AgBaCuO₅Y (P4mm), (001) biaxial strain, ε = -1% by PET-OMat-S (machine-learned potential) => energy relative to the unstrained structure 2.080 meV per atom, mean in-plane stress (negative in compression) -2.350 GPa
PbRu₄Si (P6̄m2) by GGA-PBEsol (remark: doubtful: it includes the strain energy of another functional's geometry) => ΔE_f 0.38 eV per atom
Cd₈S₂Se₃Te₃ (Pm) by PET-MAD-S 1.6 (machine-learned potential) => ΔE_f -0.68 eV per atom
B2 AlRh (Pm3̄m), pressurized to 3 GPa by r²SCAN (remark: without LO-TO splitting) => highest Γ-point phonon frequency 300 cm-1